With PBEsol (partly with r²SCAN force constants) + T-matrix, we obtain for a titanium substitutional on aluminum in wurtzite aluminum nitride (neutral, 1 unpaired electron) (remark: not checked against measurements; leaves out scattering by the defect's spin or reorientation; the force constants are rough; sensitive to a small gap between the defect's levels) a phonon-scattering resonance frequency f_res of 3.4 THz.

Calculations on Zr on Si's site in 3C-SiC (F-43m) (neutral) with r²SCAN + T-matrix (remark: not checked against measurements) yield a phonon-scattering resonance frequency f_res of 4.6 THz.

With r²SCAN + T-matrix, we obtain for Cd on C's site in C (Fd-3m) (charge +1, 3 unpaired electrons) (remark: not checked against measurements; leaves out scattering by the defect's spin or reorientation) a phonon-scattering resonance frequency f_res of 5.1 THz.

With r²SCAN + T-matrix, we obtain for Ti on Si's site in diamond cubic Si (Fd-3m) (neutral) (remark: not checked against measurements) a phonon-scattering resonance frequency f_res of 2.9 THz.